Computed values

r2SCAN run on Al16Rh7Ti6 (Fm-3m, no. 225), hafnium replacing titanium, 1 in 6 finished: density of states within about 0.4 eV of the Fermi energy = 0.524 states/eV per atom
r2SCAN+rVV10 run on GaMnMoC (P-3m1, no. 164) finished: density of states within about 0.2 eV of the Fermi energy = 0.363 states/eV per atom, DOS spin polarization near EF = -28.01 %, maximum local spin moment = 2.474 Bohr magnetons
LDA run on AuPd3Sb8(0001) surface (R-3, no. 148), 11.3 Å film finished: density of states within about 0.2 eV of the Fermi energy = 0.479 states/eV per atom
r2SCAN run on α-germanium(IV) nitride, lithium replacing germanium (site 1 of 2), 1 in 12 finished: total spin moment per cell = 3 Bohr magnetons, maximum local spin moment = 0.636 Bohr magnetons
PET-OMAD-S (machine-learned potential) run on Mo3TaGe4Si4 (Pm, no. 6), arsenic replacing silicon (next to 3 Ge, 3 Mo, 2 Si and 2 Ta), 1 in 8 finished: substitution energy E_sub = 0.26 eV
MACE-MPA-0 (machine-learned potential) run on Au4Ni3La2 (Fmmm, no. 69) finished: ω_max(Γ) of the simulation cell = 171.1 cm⁻¹
PET-OMat-S (machine-learned potential) run on PtCo4 (I4/m, no. 87) finished: compression modulus = 149 GPa
LDA run on Ca2SiO4 (C2/c), (010) surface, 11.0 Å film (remark: doubtful: it includes the strain energy of another functional's geometry) finished: surface energy σ = 0.86 J/m2
rVV10 run on VMo2WS8 (P3m1, no. 156), arsenic replacing sulfur (site 4 of 8), 1 in 24 finished: density of states within about 0.4 eV of the Fermi energy = 0.213 states/eV per atom, DOS spin polarization near EF = 9.79 %, total spin moment per cell = 2.427 Bohr magnetons, maximum local spin moment = 0.710 Bohr magnetons
PET-OMAD-S (machine-learned potential) run on Sc2La3Ge3 (P6_3/mcm, no. 193), hafnium replacing scandium, 1 in 8 finished: substitution energy E_sub = 0.53 eV
HSEsol run on NiCo3Ru2 (P3m1, no. 156) finished: maximum local spin moment = 2.146 Bohr magnetons
PBEsol+DMFT run on chromium mononitride (CrN) (I4/mmm, no. 139), lead replacing chromium, 1 in 16 finished: largest local d moment surviving at long times in the paramagnet = 2.844 Bohr magnetons, max. instantaneous d moment = 3.060 Bohr magnetons